Simulation summary

With LDA, we obtain for Fe2SeS [Pmc21] a lowest ω_opt(Γ) (< 0 if imaginary) of 111.0 cm-1.
Calculations on A15 trivanadium silicide (at 4 GPa) with GGA-PBEsol yield a lowest ω_opt(Γ) (< 0 if imaginary) of 101.3 cm-1.
Calculations on Cu2AlGaO4 [#164] with GGA-PBE yield a lowest ω_opt(Γ) (< 0 if imaginary) of 60.99 cm-1, a mean electronic dielectric constant ε∞ of 5.642 and a n_avg (long-wavelength limit, mean over directions) of 2.375.
With GGA-PBE, we obtain for SnZnTeSe [#160] a lowest ω_opt(Γ) (< 0 if imaginary) of 23.98 cm-1.
Calculations on HfSi5N8 [I-4] with PET-OMat-S (machine-learned potential) yield a lowest ω_opt(Γ) (< 0 if imaginary) of 86.31 cm-1.
Calculations on hcp lithium [#194] (+2% uniaxial strain along [11-20]) with MEAM (force field) yield a lowest ω_opt(Γ) (< 0 if imaginary) of 119.2 cm-1.
Calculations on InGaS2 [P63mc] with PBE+D3(BJ) yield a lowest ω_opt(Γ) (< 0 if imaginary) of 21.33 cm-1.
With PET-OMat-S (machine-learned potential), we obtain for Al2AsBi [#156] (on the lattice of Al2AsSb) a lowest ω_opt(Γ) (< 0 if imaginary) of 42.71 cm-1.